DFT results

r2SCAN+U run on MnZnMg14O16 (Pmmm, #47) finished: Mg phonon band center = 343 1/cm, Zn phonon band center = 189 1/cm, Mn phonon band center = 228 1/cm, O phonon band center = 437 1/cm
r2SCAN run on eta-Ni3Ti finished: average on-site force constant of Ti = 157 N/m, average on-site force constant of Ni = 159 N/m
r2SCAN run on CaGe3 (I4/mmm, #139) finished: phonon energy at 50% accumulation of the 77 K electrical resistivity = 8.9 meV
r2SCAN+SOC run on YBaSe2F (P4/mmm, #123), free holes finished: maximum PF/τ at room temperature = 10 ×10¹⁰ W/(m K² s), maximum PF/τ at 600 K = 33 ×10¹⁰ W/(m K² s), maximum PF/τ at 900 K = 58 ×10¹⁰ W/(m K² s)
r2SCAN and r2SCAN+rVV10 run on CdKAs (P4/nmm, #129) finished: static dielectric constant ε0 = 15.6
r2SCAN+SOC run on Bi2CaO6 (P-31m, #162), n-type carriers finished: maximum PF/τ at room temperature = 2.5 ×10¹⁰ W/(m K² s), maximum PF/τ at 600 K = 6.8 ×10¹⁰ W/(m K² s), maximum PF/τ at 900 K = 12 ×10¹⁰ W/(m K² s)
r2SCAN+U run on Ag2FeScO4 (P-3m1), at 600 K finished: a-axis κph within one 100 nm crystallite = 6.1 W/m-K, κL ∥ b (within one 100 nm grain) = 6.1 W/m-K, lattice thermal conductivity along the c axis within a single 100 nm grain = 6.7 W/m-K
HSE06+SOC run on Cd4MgS5 (I-4, #82), n-type carriers finished: 900 K Seebeck coefficient when doped to 1e+18 carriers per cubic centimeter = -435 μV K⁻¹, 900 K Seebeck coefficient when doped to 1e+19 carriers per cubic centimeter = -242 μV K⁻¹, 900 K Seebeck coefficient when doped to 1e+20 carriers per cubic centimeter = -90 μV K⁻¹
r2SCAN run on BeAg2SiS4 (I-4, #82) finished: electron Fröhlich parameter αe = 0.493, stabilisation energy of the electron polaron = 22 meV, effective mass of the electron polaron = 0.29 m0, valence-band Fröhlich constant = 0.971, Eb (hole polaron) = 44 meV, hole polaron effective mass = 1.2 m0
r2SCAN run on m-ZrO2, T = 600 K finished: a-axis κph within one 100 nm crystallite = 4.2 W/m-K, κL ∥ b (within one 100 nm grain) = 5.1 W/m-K, lattice thermal conductivity along the c axis within a single 100 nm grain = 4.0 W/m-K
r2SCAN run on HfInCuS3 (Cmcm, #63) finished: static dielectric constant ε0 = 61.9
r2SCAN run on KHSiO3 (Cmce, #64) (remark: has imaginary modes) finished: most negative phonon frequency = -798 1/cm, phonon cutoff frequency = 2812 1/cm, highest long-wavelength LO phonon frequency ωLO = 2793 1/cm